crystal & case & functional & remark & log10 of the net rate per site in s⁻¹, ignoring competing reactions (150 °C) & log10 of the net rate per site in s⁻¹, ignoring competing reactions (250 °C) & log10 of the net rate per site in s⁻¹, ignoring competing reactions (350 °C) \\
\hline
bare W(110) & reaction Hf(NMe2)4 → C8H23HfN4* + H* (by C-H scission; Hf(NMe2)4 = tetrakis(dimethylamido)hafnium) at a full inhibitor layer of trimethylamine (bound by NMe3 → C3H8N* + ½ H2; 3.4 per nm²), less one molecule per cell,, 1.48 nm² cell, gas at 10 Pa & transition-state theory on r²SCAN+rVV10 & not checked against measurements; assumes that the H is carried off; with estimated vibrations & -4.9 & -5.3 & -5.5 \\